* SiTe (P-3m1), nanosheet, 4-layer slab: HSE03+SOC calculated band gap 0.00 eV; vs measured: bulk SiTe (amorphous): optical gap 1.24 eV (mobility edge to mobility edge transition, pump-probe reflectivity)
* MgZrN₂, film with its surfaces parallel to the (001) planes, ~11 Å thick ({11-20} of the parent hexagonal lattice), outermost Mg replaced by Cd: HSEsol calculated smallest direct gap 2.414 eV
* ScHfZr₂N₄ (P2/m), neutral interstitial C (Cᵢ), simulation box of 32 atoms: r²SCAN largest shift of a host atom 1.393 Å
* Cu2ZnAl2 (Pmmn): PBEsol formation energy -0.16 eV per atom
* Fr₂Pd₃Te₄ (Fmmm): r2SCAN+SOC (remark: doubtful: it includes the strain energy of another functional's geometry) formation energy -0.74 eV per atom
* CeFeGe3 (Fmm2): PBEsol volume 17.6 Å³ per atom
* purple gold (AuAl₂), W dopant on an Al site (W(Al)), site fraction 1/16: vdW-DF-C09 density of states within about 0.4 eV of the Fermi level 0.271 states/eV per atom
* Ga₇As₅Sb₂ (Cm), Si dopant on a Sb site (Si(Sb)) (site 1 of 2), site fraction 1/6: HSE06 calculated widest gap near the Fermi level 0.205 eV, calculated gap between filled and empty levels 0.000 eV
* AuCu₃Al₂ (I4₁/amd): PBEsol volume 13.3 Å³ per atom
* CrMn₃Te₈ (R-3m): HSE03 magnetic moment 0.99 μB per atom
* ordered In₀.₁₂₅Al₀.₈₇₅P₀.₃₇₅As₀.₆₂₅ (Cm), neutral As vacancy (V(As)) (site 3 of 5), simulation box of 48 atoms: SOGGA net spin moment of the cell 0.998 μB, largest spin moment on one atom 0.047 μB
* WMo₂Cr(110) slab (F-43m), film thickness 6.5 Å: PBEsol (remark: doubtful) magnetic moment 0.18 μB per atom
* HfTi4N4 (I4/m), (001) surface, 6.3 Å film: rev-vdW-DF2 calculated band gap 0.00 eV
* W5RuPt4 (P4/mmm), (101) surface, 10.8 Å film: HSE06 (remark: doubtful: it includes the strain energy of another functional's geometry) surface energy 3.21 J/m²
* Co₂Ge(100) slab (Pnma), film thickness 4.9 Å: r²SCAN work function 4.35 eV
* Ba₅Bi₂O₂ (P4/mmm), As dopant on a Bi site (As(Bi)) (12-fold site), site fraction 1/8: r2SCAN+D3(BJ) (remark: doubtful: it includes the strain energy of another functional's geometry) substitution energy 0.20 eV